Formula	Symmetry	System	Functional	Result
LiLa2AgO2S2	P-4m2	-	PBEsol	static dielectric constant 19.3
Ni2SiO4 (nickel orthosilicate)	No. 227	biaxial ε∥ = +2%, (001) plane	PBEsol+DMFT	largest lasting moment of a d shell in the paramagnet 1.882 μB; largest instantaneous moment of a d shell 1.913 μB
C34H20F4O2	P-1	at 3 GPa	HISS	calculated smallest direct gap 1.669 eV
Ga2HfO5	No. 63	-	SevenNet-l3i5 (machine-learned potential)	volume 12.4 Å³/atom